First-principles data

Task: estimate the HSE06 ΔSCF on r²SCAN+rVV10 geometries result for a Cl atom (bonded to Ga; accepting 2 H bonds from O) of intact adsorbed GaCl on hydroxylated α-Al2O3(0001), with 15.3 bridging OH per nm² (coverage 0.73 per nm²) (remark: not checked against measurements; partly dissociated, with a bond stretched by over 18%).
Answer: ΔE_B(Cl 2p3/2) relative to Ga-bonded Cl in GaCl gas -3.30 eV